* tetragonal Rb2AgNbO4 [I-42m]: r²SCAN lowest zone-center optical phonon frequency (negative if imaginary) 17.96 cm^-1